DFT results

a symmetry test for polarity (on r2SCAN's structure) predicts that Bi1 Cs1 O2 [C2/c, monoclinic] has an intrinsic ferroelectric switching field E_sw of 0 MV/cm.